DFT results

[r2SCAN] cubic PdAg7 [Fm-3m, no. 225]: states at the Fermi level = 0.22 per eV per atom
[r2SCAN] tetragonal Ti2FePdPt2Al2 [P-4m2, no. 115]: states at the Fermi level = 0.49 per eV per atom